Calculated properties

With HSE06-D3(BJ)//r²SCAN+rVV10 with a CCSD(T) cluster correction, we obtain for the etch step (*N)2(*NH)SiCl + HF(g) + H2O(g) → (*N)2SiClF + *NH2 + H2O(g) (HF breaking the Si-N back bond (to *NH), with H2O as the proton's relay) on β-Si$_{3}$N$_{4}$(0001) slab covered with 6.0 Cl/nm² and 6.0 NH/nm² (1.50 nm² surface cell) (remark: not checked against measurements) a pre-reaction coadsorption energy of the two molecules (negative values indicate binding) of -0.60 eV.